DFT results

Calculations on diffusion of the interstitial H along the (011) twin boundary in MnP-type NiSi with PBEsol (remark: not checked against measurements) yield a segregation energy from the same defect in bulk NiSi (negative if bound) of -0.11 eV.